Computed values

r²SCAN+rVV10 with HSE06 band edges predicts that a film of cesium hexafluorogermanate (110) on yttrium fluoride (010) has a valence offset (film less substrate) of -0.646 eV and a conduction offset (film less substrate) of -2.17 eV.

r²SCAN+rVV10 with HSE06 band edges gives a film of yttrium scandate (100) on silicon(110) a valence offset (film less substrate) of -4.40 eV and a conduction offset (film less substrate) of 0.786 eV.

r²SCAN+rVV10 with HSE06 band edges predicts that a film of sodium oxide (111) on bismuth oxyselenide (101) has a valence offset (film less substrate) of -0.581 eV and a conduction offset (film less substrate) of 2.06 eV.

r²SCAN+rVV10 with HSE06 band edges predicts that Ama2 Sr2GeSe4(010) on P42/nmc HfO2(100), fit 2 has a valence offset (film less substrate) of 1.90 eV and a conduction offset (film less substrate) of -1.77 eV.

r²SCAN+rVV10 with HSE06 band edges gives F-43m ZnSe(110) on Cmcm Sr2Ta2O7(010) a valence offset (film less substrate) of 2.68 eV and a conduction offset (film less substrate) of 0.660 eV.

r²SCAN+rVV10 with HSE06 band edges gives a film of gallium arsenide (100) on bismuth oxychloride (001) a valence offset (film less substrate) of 3.60 eV and a conduction offset (film less substrate) of 1.54 eV.

r²SCAN+rVV10 with HSE06 band edges gives a film of zinc phosphide (100) on copper niobium sulfide (110), fit 2 a valence offset (film less substrate) of 1.55 eV and a conduction offset (film less substrate) of 0.141 eV.

r²SCAN+rVV10 with HSE06 band edges gives a film of silver thioarsenite (11-20) on indium phosphide (100) a valence offset (film less substrate) of 0.147 eV and a conduction offset (film less substrate) of 0.542 eV.

r²SCAN+rVV10 with HSE06 band edges gives a film of hafnium oxide (001) [Pbca] on scandium oxide (100) a valence offset (film less substrate) of -0.697 eV and a conduction offset (film less substrate) of -0.373 eV.

r²SCAN+rVV10 with HSE06 band edges predicts that a film of arsenic triselenide (010) on zinc diselenide (110) has a valence offset (film less substrate) of -0.612 eV and a conduction offset (film less substrate) of -0.300 eV.

r²SCAN+rVV10 with HSE06 band edges predicts that a film of boron phosphide (110) on beryllium telluride (110) has a valence offset (film less substrate) of 0.217 eV and a conduction offset (film less substrate) of -0.216 eV.

r²SCAN+rVV10 with HSE06 band edges predicts that a film of cobalt sulfarsenide (120) on copper gallium diselenide (101) has a valence offset (film less substrate) of -0.223 eV and a conduction offset (film less substrate) of 0.198 eV.

r²SCAN+rVV10 with HSE06 band edges gives a film of BaAgP(10-10) on SrCaSi(101) a valence offset (film less substrate) of 0.220 eV and a conduction offset (film less substrate) of 0.114 eV.

r²SCAN+rVV10 with HSE06 band edges gives F-43m ScNiBi(110) on P21/m ZrS3(001) a valence offset (film less substrate) of 1.69 eV and a conduction offset (film less substrate) of -0.0722 eV.

r²SCAN+rVV10 with HSE06 band edges gives a film of RbLuO2(0001) on germanium(111) a valence offset (film less substrate) of -1.05 eV and a conduction offset (film less substrate) of 3.45 eV.

r²SCAN+rVV10 with HSE06 band edges predicts that a film of CaMg2Bi2(0001) on zinc telluride (111)A, fit 3 has a valence offset (film less substrate) of 1.08 eV and a conduction offset (film less substrate) of -0.389 eV.